Simulation summary

r2SCAN meta-GGA predicts that a (001)-oriented surface of magnesium yttrium fluoride (MgY$_{2}$F$_{8}$) (space group C2/m) (8.6 Å thick film) has an E$_{vac}$ − E$_{VBM}$ of 8.3 eV.